First-principles data

Ni7Cu4Zn (P-1, triclinic) was studied in DFT (r2SCAN), where its log moment slope with log volume equals 3.13 and its hydrostatic bulk modulus equals 188 GPa.